According to r²SCAN, V as a dilute alloying solute in Y5Si3 (P63/mcm) has a ΔH_sol(V on Si site) of 1.15 eV, an enthalpy of solution of V substituting for Si at the solubility limit of 1.15 eV, a ΔV per V-for-Si substitution of 6.5 Å^3 and a V–vacancy binding energy for V on the Si site of 0.05 eV.